Calculated properties

Compound, Symmetry, Method, Remark, Enthalpy of formation [eV atom⁻¹]
Na2ZnBr4, #65, HSE06, doubtful: it includes the strain energy of another functional's geometry, -1.4